G0W0@ωB97X-D3(BJ)//ωB97X-D3(BJ) predicts that gaseous PHBr (name: bromohydridophosphorus) (remark: not checked against measurements) has a binding energy of occupied level 1 (counted from the highest, with levels of like energy grouped) of 9.2 eV, a binding energy of occupied level 2 (counted from the highest, with levels of like energy grouped) of 10.4 eV, a binding energy of occupied level 3 (counted from the highest, with levels of like energy grouped) of 10.7 eV, a binding energy of occupied level 4 (counted from the highest, with levels of like energy grouped) of 11.4 eV, a binding energy of occupied level 5 (counted from the highest, with levels of like energy grouped) of 12.2 eV and a binding energy of occupied level 6 (counted from the highest, with levels of like energy grouped) of 12.4 eV.

G0W0@ωB97X-D3(BJ)//ωB97X-D3(BJ) gives gaseous TaF2 (name: tantalum difluoride) (remark: not checked against measurements; a ground state's spin is unsure) a binding energy of occupied level 1 (counted from the highest, with levels of like energy grouped) of 8.2 eV, a binding energy of occupied level 2 (counted from the highest, with levels of like energy grouped) of 9.1 eV, a binding energy of occupied level 3 (counted from the highest, with levels of like energy grouped) of 14.9 eV, a binding energy of occupied level 4 (counted from the highest, with levels of like energy grouped) of 15.4 eV, a binding energy of occupied level 5 (counted from the highest, with levels of like energy grouped) of 16.9 eV and a binding energy of occupied level 6 (counted from the highest, with levels of like energy grouped) of 35.2 eV.

G0W0@ωB97X-D3(BJ)//ωB97X-D3(BJ) gives gaseous Ge(allyl)Me3 (name: (allyl)trimethylgermane) a binding energy of occupied level 1 (counted from the highest, with levels of like energy grouped) of 9.0 eV, a binding energy of occupied level 2 (counted from the highest, with levels of like energy grouped) of 10.5 eV, a binding energy of occupied level 3 (counted from the highest, with levels of like energy grouped) of 11.3 eV, a binding energy of occupied level 4 (counted from the highest, with levels of like energy grouped) of 12.5 eV, a binding energy of occupied level 5 (counted from the highest, with levels of like energy grouped) of 13.2 eV and a binding energy of occupied level 6 (counted from the highest, with levels of like energy grouped) of 13.8 eV.

G0W0@ωB97X-D3(BJ)//ωB97X-D3(BJ) gives gaseous NtBu (name: tert-butylnitrene) (remark: not checked against measurements) a binding energy of occupied level 1 (counted from the highest, with levels of like energy grouped) of 10.5 eV, a binding energy of occupied level 2 (counted from the highest, with levels of like energy grouped) of 11.4 eV, a binding energy of occupied level 3 (counted from the highest, with levels of like energy grouped) of 12.4 eV, a binding energy of occupied level 4 (counted from the highest, with levels of like energy grouped) of 12.4 eV, a binding energy of occupied level 5 (counted from the highest, with levels of like energy grouped) of 13.0 eV and a binding energy of occupied level 6 (counted from the highest, with levels of like energy grouped) of 13.6 eV.

G0W0@ωB97X-D3(BJ)//ωB97X-D3(BJ) gives gaseous AlH2(vinyl) (name: dihydrido(vinyl)aluminium) a binding energy of occupied level 1 (counted from the highest, with levels of like energy grouped) of 10.6 eV.

G0W0@ωB97X-D3(BJ)//ωB97X-D3(BJ) gives gaseous Hf(OMe)4(NCMe) (name: (acetonitrile)tetramethoxohafnium) (remark: not checked against measurements) a binding energy of occupied level 1 (counted from the highest, with levels of like energy grouped) of 9.4 eV, a binding energy of occupied level 2 (counted from the highest, with levels of like energy grouped) of 9.5 eV, a binding energy of occupied level 3 (counted from the highest, with levels of like energy grouped) of 10.0 eV, a binding energy of occupied level 4 (counted from the highest, with levels of like energy grouped) of 10.4 eV, a binding energy of occupied level 5 (counted from the highest, with levels of like energy grouped) of 13.3 eV and a binding energy of occupied level 6 (counted from the highest, with levels of like energy grouped) of 14.0 eV.

G0W0@ωB97X-D3(BJ)//ωB97X-D3(BJ) gives gaseous IrH(CO)4 (name: tetracarbonylhydridoiridium) (remark: not checked against measurements) a binding energy of occupied level 1 (counted from the highest, with levels of like energy grouped) of 9.0 eV, a binding energy of occupied level 2 (counted from the highest, with levels of like energy grouped) of 10.9 eV, a binding energy of occupied level 3 (counted from the highest, with levels of like energy grouped) of 11.9 eV, a binding energy of occupied level 4 (counted from the highest, with levels of like energy grouped) of 16.0 eV, a binding energy of occupied level 5 (counted from the highest, with levels of like energy grouped) of 16.3 eV and a binding energy of occupied level 6 (counted from the highest, with levels of like energy grouped) of 16.7 eV.

G0W0@ωB97X-D3(BJ)//ωB97X-D3(BJ) gives gaseous TaCl4(NEt2) (name: tetrachloro(diethylamido)tantalum) (remark: not checked against measurements) a binding energy of occupied level 1 (counted from the highest, with levels of like energy grouped) of 9.9 eV, a binding energy of occupied level 2 (counted from the highest, with levels of like energy grouped) of 10.5 eV, a binding energy of occupied level 3 (counted from the highest, with levels of like energy grouped) of 11.2 eV, a binding energy of occupied level 4 (counted from the highest, with levels of like energy grouped) of 12.0 eV, a binding energy of occupied level 5 (counted from the highest, with levels of like energy grouped) of 12.0 eV and a binding energy of occupied level 6 (counted from the highest, with levels of like energy grouped) of 12.9 eV.